Calculated properties

## Y2NiRuGa4 in Amm2
r2SCAN results
second-order elastic constant C44: 16.8 GPa
second-order elastic constant C55: 48.3 GPa
second-order elastic constant C66: 85.2 GPa